## Pb3CdS2Se2 in R-3m, (11-20) surface, 6.2 Å film
PBEsol results
E_vac − E_CBM: 4.44 eV

## (1 0 0) In5PAs3Sb surface in Imm2, #44, film thickness 8.7 Å
LDA results
E_vac − E_CBM: 4.32 eV

## (1 1 1) magnesium methanide surface in Fm-3m, #225, film thickness 12.5 Å
BEEF-vdW results
E_vac − E_CBM: 2.62 eV

## (11-20) Ga5P2Sb3 surface in R3m, #160, film thickness 4.1 Å
HSE06 results
E_vac − E_CBM: 3.55 eV

## (0 1 0) Al3InAsSb3 surface in Cm, #8, film thickness 10.8 Å
PBEsol results
E_vac − E_CBM: 4.36 eV

## Ba3MgGe2 in Ibam, (010) surface, 15.3 Å film
HSE06 results
E_vac − E_CBM: 1.67 eV

## In2S3 in R-3c, (11-20) surface, 13.1 Å film
PBEsol results
E_vac − E_CBM: 5.72 eV

## RbSrCl2Br in P4/mbm, (101) surface, 7.0 Å film
r²SCAN results
remark: doubtful: the cells may differ in a second way, such as a distortion that only some of them made, so their differences needn't come from the stated change
E_vac − E_CBM: 1.19 eV

## (0 0 1) GaHg2CsTe4 surface in I222, #23, film thickness 18.9 Å
HSEsol results
E_vac − E_CBM: 3.72 eV

## (1 0 0) orthorhombic perovskite cadmium metastannate surface, film thickness 8.4 Å
LDA results
E_vac − E_CBM: 5.89 eV

## Cs3Au2Br in P4/mmm, (110) surface, 8.9 Å film
PBEsol results
E_vac − E_CBM: 2.11 eV

## HgCd2Te3, (010) thin film, approximately 14 Å thick, {110} in cubic notation, with sulfur replacing the outermost tellurium
HISS results
E_vac − E_CBM: 4.26 eV